Simulation summary

formula & space group & system & theory & remark & result \\
\hline
reaction Ti(N(CH3)2)2Cl2(g) + 3 SiH3N(CH3)2(g) → TiSi2(s) + 5 CH3NCH2(g) + SiCl2(g) + 7 H2(g) & - & - & RPBE//rev-vdW-DF2 & this method missed its lab check, putting depositions too far uphill & reaction energy without zero-point or thermal corrections 7.51 eV; Gibbs reaction energy at 200 °C, all gases at 1 bar each 0.93 eV; Gibbs reaction energy at 300 °C, all gases at 1 bar each -0.21 eV; Gibbs reaction energy at 400 °C, all gases at 1 bar each -1.36 eV \\
tantalum (Ta) & Im-3m & unsupported 1.82-nm-thick nanosheet with (100) faces, made, 11-layer slab & PBEsol + non-self-consistent spin-orbit coupling on rescaled r²SCAN geometries & - & density of states at the Fermi level 1.20 states/(eV atom) \\